Computed values

1. SnMg4Se5 (#166): r2SCAN theoretical band gap 1.24 eV
2. wurtzite AlAs (P63mc), -2% uniaxial strain along [0001]: PBEsol+D3 theoretical smallest direct gap 1.602 eV; vs experiment: unstrained AlAs (zincblende, F-43m): smallest direct gap = 3.0 eV
3. Ga3In2P4Sb (#160), -4.5% uniaxial strain along [11-20]: r2SCAN volume 23.5 Å³/atom
4. hexalithium uranate (Li6UO6) (#166), +1% biaxial strain in the (0001) plane: PET-MAD-S 1.6 (machine-learned potential) energy relative to the unstrained cell 1.308 meV/atom, mean in-plane stress, positive in tension 1.797 GPa
5. T1-pentamolybdenum trisilicide: r2SCAN lattice constant a 9.650 Å, lattice constant c 4.895 Å, density 8.217 g/cm³, mean distance to the nearest neighbour 2.508 Å, shortest distance from Si to its first shell of neighbours 2.448 Å, longest distance from Si to its first shell of neighbours 2.802 Å; vs experiment: a = 9.62, c = 4.9 Å (W5Si3 type), density = 8.12 g/cm³ (D8m)
6. potassium hydrogen fluoride (KHF2) (#194): HSE06 theoretical band gap 8.66 eV
7. AgW (#221), at 6 GPa: r2SCAN (remark: without LO-TO splitting) top optical phonon 169 cm-1
8. C12H10As2Te2 (#1): HSE06+D3 volume 14.4 Å³/atom
9. phosphoric acid (H3PO4) (#8), at 1 GPa: r2SCAN+D4 theoretical band gap 6.65 eV
10. In6AgSb (#123): MACE-MPA-0 (machine-learned potential) (remark: doubtful: it relaxed to a cell whose proportions differ from the given one's by over 8%) elastic constant C44 5.32 GPa, Poisson's ratio (Hill average) 0.444, longitudinal speed of sound in a polycrystal 2.454 km/s, transverse speed of sound in a polycrystal 0.778 km/s, elastic Debye temperature 89.08 K
11. GaSbSe (Cm), at 4 GPa: GLLB-SC mean electron mass 0.51 m_e
12. SrBaO4 (#12), at 8 GPa: sX-LDA onset of strong absorption (10 per μm) 7.715 eV, reflectance at 589 nm 9.523 %, refractive index at 589 nm 1.893, extinction coefficient at 589 nm 0.000, refractive index at 193 nm 2.115, extinction coefficient at 193 nm 0.034